Simulation summary

Q: What does r2SCAN give for SmAgPb (P63mc)?
A: The absorption of a small sphere in water (400 to 700 nm) is 12 μm²/μm³ and the absorption of a small sphere in water (700 to 1350 nm) is 2.8 μm²/μm³.